Calculated properties

| formula | case | method | remark | result |
|---|---|---|---|---|
| reaction Ir(MeCp)(cod)* → Ir(MeCp)* + cod* on Ir(211) precovered with 5.5 H per nm² | 1.82 nm² cell, cod: 1,5-cyclooctadiene | harmonic transition-state theory on r²SCAN+rVV10//rev-vdW-DF2 | the same calculation in rev-vdW-DF2 missed its lab check on clean surfaces' barriers; an adsorbate's ring lies on the surface, and has nearly left its metal; the barrier may be far too high, as the path may not begin at the reactant's lowest pose; a lower path may have been missed; may be too fast, as any rise to the separated fragments isn't counted | log10 of the forward rate constant in s⁻¹ at 200 °C 5.6; log10 of the forward rate constant in s⁻¹ at 300 °C 6.8; log10 of the forward rate constant in s⁻¹ at 400 °C 7.7 |
| the reaction Ru(acac)3* → Ru(acac)2* + acac* on Ru(10-15) precovered with 10.6 B per nm² | 1.69 nm² cell, acac: acetylacetonate | harmonic transition-state theory on rev-vdW-DF2 | this method missed its lab check on clean surfaces' barriers; the surface itself rearranges; the program warned about an electronic state; the search may have missed a lower arrangement of the layer; DFT didn't follow the whole path; may be too fast, as any rise to the separated fragments isn't counted | log10 of the forward rate constant in s⁻¹ at 200 °C 6.5; log10 of the forward rate constant in s⁻¹ at 300 °C 7.8; log10 of the forward rate constant in s⁻¹ at 400 °C 8.7 |
| surface step Rh(acac)2* + O* → Rh(acac)* + CH₃C(O)₂CHC(CH₃)O* on the rhodium (100) surface | acac: acetylacetonate | harmonic transition-state theory on optB88-vdW//rev-vdW-DF2 | the same calculation in rev-vdW-DF2 missed its lab check on barriers; the barrier may be too low, as DFT didn't follow the whole path; DFT didn't follow the whole path | log10 k_fwd (s⁻¹ per site, unit coverages) at 200 °C -5.0; log10 k_fwd (s⁻¹ per site, unit coverages) at 300 °C -1.6; log10 k_fwd (s⁻¹ per site, unit coverages) at 400 °C 0.8; log10 of the reverse rate coefficient in s⁻¹ per surface site at 300 °C, for unit coverages of the reacting species 3.1 |
| the reaction Ru(tmm)* → Ru(CH2C(CH)CH2)* + H* on Al/Ru-terminated RuAl(110) | tmm: trimethylenemethane | harmonic transition-state theory on RPBE//rev-vdW-DF2 | - | log10 of the forward rate constant in s⁻¹ at 200 °C 10.7; log10 of the forward rate constant in s⁻¹ at 300 °C 11.1; log10 of the forward rate constant in s⁻¹ at 400 °C 11.5; log10 of the reverse rate coefficient in s⁻¹ per surface site at 300 °C, for unit coverages of the reacting species 9.1 |
| the reaction Al(CH3CH(CH2)CH3)F* → AlF* + CH3CH(CH2)CH3* on Al-terminated NiAl(100) | - | harmonic transition-state theory on RPBE//rev-vdW-DF2 | the saddle has no imaginary mode on a rigid slab; the barrier may be too low, as DFT didn't follow the whole path | log10 of the forward rate constant in s⁻¹ at 200 °C 6.7; log10 of the forward rate constant in s⁻¹ at 300 °C 7.7; log10 of the forward rate constant in s⁻¹ at 400 °C 8.4; log10 of the reverse rate coefficient in s⁻¹ per surface site at 300 °C, for unit coverages of the reacting species 4.2 |
| Mo(CH₂CHCHCH₂)₃* + O* → Mo(CH₂CHCHCH₂)₂(CH₂CHCCH₂)* + OH* over Mo(110) at an O precoverage of 9.1 per nm² | 1.75 nm² cell | harmonic transition-state theory on rev-vdW-DF2 | this method missed its lab check on clean surfaces' barriers; may be too fast, as any rise to the separated fragments isn't counted | log10 k_fwd (s⁻¹ per site, unit coverages) at 200 °C 0.9; log10 k_fwd (s⁻¹ per site, unit coverages) at 300 °C 3.4; log10 k_fwd (s⁻¹ per site, unit coverages) at 400 °C 5.2 |
| reaction cyclo[CH2CH2CH2CHCHCH]* → chd* + H* on Mo/Si-terminated tetragonal MoSi2(110) | chd: 1,3-cyclohexadiene | harmonic transition-state theory on rev-vdW-DF2 | this method missed its lab check on barriers | log10 of the forward rate constant in s⁻¹ at 200 °C 9.1; log10 of the forward rate constant in s⁻¹ at 300 °C 9.7; log10 of the forward rate constant in s⁻¹ at 400 °C 10.2; log10 of the reverse rate coefficient in s⁻¹ per surface site at 300 °C, for unit coverages of the reacting species 7.7 |
| the reaction CHCN* → CH* + CN* on Co/Si-terminated CoSi2(110) | - | harmonic transition-state theory on r²SCAN+rVV10//rev-vdW-DF2 | the same calculation in rev-vdW-DF2 missed its lab check on barriers; the barrier may be too low, as DFT didn't follow the whole path | log10 of the forward rate constant in s⁻¹ at 200 °C -1.1; log10 of the forward rate constant in s⁻¹ at 300 °C 1.3; log10 of the forward rate constant in s⁻¹ at 400 °C 3.1; log10 of the reverse rate coefficient in s⁻¹ per surface site at 300 °C, for unit coverages of the reacting species 2.3 |